First-principles data

crystal & symmetry & case & method & result \\
\hline
Ca2 Nb1 O4 & Pbam & - & r2SCANh & average volume per atom 12.6 Å³ per atom \\
Ga1 Li1 O1 Y2 & P4/mmm & - & r²SCAN & magnetic moment per atom 0.00 μB/atom \\
Cd2ZnTe2Se & P3m1 & - & G0W0 with spin-orbit coupling & calculated energy gap 1.30 eV \\
Cl2 Cs1 Li1 & P4/nmm & - & HSE06 & calculated energy gap 6.64 eV \\
Ca1 Ni3 & R3̄m & (011̄2) face & r²SCAN & work function 3.49 eV \\
Al1 C2 Nb4 & P6₃/mmc & (101̄1) face & PBEsol & work function 4.03 eV \\
Ca1 O4 Se1 & I4₁/a & - & r2SCAN+rVV10 & calculated energy gap 4.46 eV \\
Ir1 Li5 Zn2 & Pbam & - & r²SCAN & bulk modulus B 44 GPa \\